First-principles data

Within r2SCAN meta-GGA, an ultrathin sheet of BiPSe2Te (remark: doubtful) is found to have an electron affinity of 4.6 eV.
Within HSE06@PBE, an ultrathin sheet of GaTe (in-plane strain: +0.75%, biaxial) is found to have an electron affinity of 3.7 eV.
An ultrathin sheet of CdF4Zn (uniaxially strained by +3.6% along a shortest lattice vector) was studied in PBE+SOC, where its electron affinity equals 4.7 eV.
Within HSEsol, an ultrathin sheet of Ga4SSe3 (in-plane strain: -0.5%, biaxial) is found to have an electron affinity of 3.4 eV.
An ultrathin sheet of AlB3N2P2 (in-plane strain: +3%, biaxial) was studied in DFT (PBEsol) (remark: doubtful), where its electron affinity equals 3.7 eV.
Within r2SCAN meta-GGA, an ultrathin sheet of O4Sn3Zn (remark: doubtful) is found to have an electron affinity of 2.7 eV.
Within DFT (PBE), an ultrathin sheet of CdF2 (uniaxially strained by +3.2% along a shortest lattice vector, transverse dimensions unchanged) is found to have an electron affinity of 4.9 eV.
Within MS2, an ultrathin sheet of GeS4Sb2 (remark: doubtful) is found to have an electron affinity of 5.8 eV.